KNa3SiCN4 in Cm was studied in r²SCAN (remark: doubtful: the cell and its end members may not have kept one structure), where its E_mix (ref. K₄SiCN₄ and Na₄SiCN₄, both C2/m) equals 24.58 meV atom⁻¹.